Calculated properties

| crystal | symmetry | case | theory | remark | surface energy [J/m²] |
|---|---|---|---|---|---|
| t-LaNbO₄ | - | (001)-oriented surface, 8.8 Å slab | rev-vdW-DF2 | doubtful: it includes the strain energy of another functional's geometry | 0.91 |
| In₃P₂As | No. 156 | (112̄0)-oriented surface, 8.3 Å slab | PBEsol | doubtful: it includes the strain energy of another functional's geometry | 0.63 |
| InGa₂Sb₃ | No. 119 | (100)-oriented surface, 8.7 Å slab | LDA | - | 0.60 |
| NiCu | No. 221 | (110)-oriented surface, 5.9 Å slab | PET-OMat-S (machine-learned potential) | - | 1.89 |
| ordered Li₂Ge₀.₅Si₀.₅S₃ | No. 8 | (010)-oriented surface, 5.9 Å slab | PBEsol | doubtful: it includes the strain energy of another functional's geometry | 0.28 |
| ordered Hf₀.₅Zr₀.₅O₂ | No. 59 | (100)-oriented surface, 7.1 Å slab | MACE-MPA-0 (machine-learned potential) | - | 0.87 |
| Cd2Zn2SeTe3 | R3m | (11-20) surface, 11.1 Å film | PBE | - | 0.21 |
| ordered Cd₀.₂Zn₀.₈S | No. 119 | (100)-oriented surface, 5.9 Å slab | PBE | - | 0.43 |
| marcasite-type FeP₂ | - | (010)-oriented surface, 14.1 Å slab | PW91 | doubtful: it includes the strain energy of another functional's geometry | 1.69 |
| AuAg2 | P-3m1 | (10-11) surface, 9.6 Å film | PET-OMat-S (machine-learned potential) | - | 0.68 |
| B₂NP | No. 160 | (112̄0)-oriented surface, 8.7 Å slab | PBE | - | 0.39 |
| InCu3O2 | R-3m | (0001) surface, 9.7 Å film | WC | doubtful: it includes the strain energy of another functional's geometry | 0.32 |